Simulation summary

DFT-r2SCAN predicts that a substitutional Mn impurity at the Ga site in Ga₃AlP₄ (P4̄3m, no. 215) (alloy with ordered site occupancies) has a Bader charge of the Mn atom (defect charge +1) of 0.98 e, a Bader charge of the Mn atom (defect charge 0) of 1.01 e and a Bader charge of the Mn atom (defect charge -1) of 1.00 e.
r²SCAN+rVV10 predicts that the etch step Cl(g) → Cl (on its neighbour Si), with none of the surface's bonds parted (the first reaction of Cl• near the Si-Si back bond of (*Ge)(*GeCl)(*Si)SiCl) on Si₀.₅Ge₀.₅(100)(2×1) with one Cl per dimer atom (1.22 nm² surface cell) (remark: not checked against measurements; its electronic state is in doubt; one random arrangement of the alloy; without the halogen atom's spin-orbit coupling) has a reaction energy (from the separated reactants to the product) of -1.50 eV.
PBEsol + non-self-consistent spin-orbit coupling on rescaled r²SCAN geometries predicts that an unsupported (0001) film with a thickness of 1.08 nm, made of osmium (P6₃/mmc, no. 194) (5 atomic layers thick, top surface covered by an ordered nitrogen overlayer at 7.7 atoms nm⁻², T = 300 K, current ∥ [112̄0]) (remark: not checked against measurements) has a ballistic conductance per width (Fermi level shifted by -0.2 eV) of 12.8 G₀/nm, a ballistic conductance per width (Fermi level shifted by -0.1 eV) of 13.5 G₀/nm, a ballistic conductance per width (Fermi level shifted by +0.1 eV) of 14.5 G₀/nm and a ballistic conductance per width (Fermi level shifted by +0.2 eV) of 14.4 G₀/nm.
HSE06 on r²SCAN geometries gives an O atom (bonded to 1 Ga and 3 Zn; 3.48 Å from the defect) at an O vacancy (charge 0; the missing O was bonded to 2 In and 1 Zn; nearest metals Zn at 1.3 Å, In at 2.1 Å, In at 2.2 Å, Ga at 2.9 Å and Ga at 3.0 Å) in non-crystalline In–Ga–Zn oxide with [In]:[Ga]:[Zn] = 2:1:3 (remark: such values missed their lab check; a learned potential made the glass) a quadrupole coupling C_Q of ¹⁷O of -2.94 MHz.